Computed values

Compound  Case  Method  Remark  Energy required for removal at the least strongly held site found, any ligands being taken from the surface [eV]
F-exchanged Si(110):H (one H per top Si atom) with 0.8 H per nm² converted to F  removal of one surface atom as SiF(g), lateral cell area of 1.25 nm²  HSE06//r2SCAN+rVV10  not checked against measurements; an upper bound  5.35